Crystal, Case, Functional, Remark, Harmonic ν(O-H) [cm⁻¹], O–H bond distance [Å], Bader charge of H [e]
interstitial H in amorphous InGaZnO4 of low density (5.24 g/cm³), "charge +1, as a hydroxyl whose O is bonded to Zn at 1.91 Å, Zn at 1.95 Å, with the next O 2.32 Å from H", r2SCAN, a learned potential made the glass; this method's wavenumbers just missed their lab check, 3688, 0.968, 0.60
interstitial H in amorphous In2O3 (in cells of 150 atoms), "charge +1, as a hydroxyl whose O is bonded to In at 2.28 Å, In at 2.31 Å, In at 2.41 Å, with the next O 2.44 Å from H", r2SCAN, a learned potential made the glass; this method's wavenumbers just missed their lab check, 3635, 0.972, 0.57
H interstitial in amorphous In-Sc-O (In:Sc = 5:1), "charge state q = +1, hydroxyl with r(O–Sc) = 2.17 Å, r(O–In) = 2.22, 2.35 Å and r(H···O) = 1.71 Å to the next O", r2SCAN, a learned potential made the glass; this method's wavenumbers just missed their lab check, 3081, 0.996, 0.59
H interstitial in amorphous In-Nb-O (In:Nb = 5:1), "charge state +1, OH group bound to Nb (2.17 Å) and In (2.40 Å) through O, H···O distance to the next O 2.29 Å", r2SCAN, a learned potential made the glass; this method's wavenumbers just missed their lab check, 3734, 0.967, 0.57